{"compound": "aqueous conversion of [Ca(C2H4O7P2)(H2O)5]²⁻ (pentagonal bipyramidal, singlet, ligand bound by 2 phosphoryl O, protonated at alcohol O) to [Ca(C2H4O7P2)(H2O)4]²⁻ (pentagonal bipyramidal, singlet, ligand bound by 3 phosphoryl O, protonated at alcohol O)", "system": "balanced by liquid water; ligand, in any protonation state: 1-hydroxyethane-1,1-diphosphonate", "method": "LC-ωPBE-D3(BJ)/SMD//B3LYP-D4 with no outer waters", "remark": "not checked against measurements", "standard Gibbs energy change at 25 °C [kJ/mol]": -6.4}
{"compound": "isolated In adatom on clean β-Si3N4(0001)", "system": "no reaction with the surface", "method": "rev-vdW-DF2", "remark": "the same calculation in r2SCAN+rVV10 missed its lab check; the surface is metastable, as it has a lower form", "binding energy against the free atom (positive if bound) [eV]": 2.89}
{"compound": "(001)-oriented polar orthorhombic Hf0.5Zr0.5O2 film (space group Pca2_1) between two short-circuited RuAl(110) electrodes", "system": "8 cation planes thick, ordered alloy, CsCl-type RuAl strained to fit the film, abrupt single-domain model, polarization counted from cubic fluorite, with 1/2 O removed for each outermost cation at its top interface, polarized toward the top interface", "method": "TASK on r2SCAN+rVV10 geometries", "remark": "the same calculation in HSE06 missed its lab check", "electron barrier (interface that the polarization points away from) [eV]": 2.03, "electron barrier (interface that the polarization points toward) [eV]": 1.99, "hole barrier (interface that the polarization points away from) [eV]": 3.33, "hole barrier (interface that the polarization points toward) [eV]": 3.37}
{"compound": "Sc,V-codoped polar orthorhombic HfO2 (Pca2₁) with 6.25% Sc and 6.25% V on the cation sites", "system": "fully relaxed, single Hf28Sc2V2O64 SQS", "method": "DFT-r2SCAN", "remark": "not checked against measurements", "lattice constant a [Å]": 5.287, "lattice constant b [Å]": 5.007, "lattice constant c [Å]": 5.053}
{"compound": "Al2SiO5/GaN(0001) interface with a nearby nitrogen vacancy", "system": "6.2 Å inside GaN from its N-polar (000-1) interface with Al2SiO5 (interface 2), bonded to 4 Ga", "method": "DFT-r2SCAN", "remark": "one site in one model; shallow levels aren't counted", "stable charge with the Fermi level at the VBM of GaN [e]": 1, "stable charge with the Fermi level at the CBM of GaN [e]": 0.00}
{"compound": "a free-standing (110) film of 10 cation layers cut from zinc blende (F-43m) GaN", "system": "indexed on a 4.5 × 4.5 × 4.5 Å cell, 2×2 cell, with 3 HF taken up on each face per 57 Å² cell", "method": "PBEsol on r2SCAN+rVV10 geometries", "remark": "not checked against measurements; sensitive to the arrangement of H", "magnitude of the difference between its faces' vacuum levels [eV]": 0.01}
{"compound": "the reaction HCOOH* → HCOO* + H* on Mo(110) precovered with 1.1 PhMe per nm²", "system": "1.75 nm² cell", "method": "r2SCAN+rVV10//rev-vdW-DF2", "remark": "the same calculation in rev-vdW-DF2 missed its lab check on clean surfaces' barriers; the clean surface's cell may differ in width", "energy of the transition state less that on the clean surface, both relative to the gas [eV]": -0.05}
{"compound": "hafnium orthosilicate", "space_group": "I4_1/amd", "system": "silicon-site boron paired with an oxygen-site vacancy (B_{Si}–V_{O}), charge 0, spin 1/2, about Cs symmetry, nucleus: Hf with 7 O at 2.10 to 2.26 Å, with the most spin", "method": "PBEsol on HSE06 geometries", "net spin on the atom (in its Voronoi cell) [electrons]": 0.316}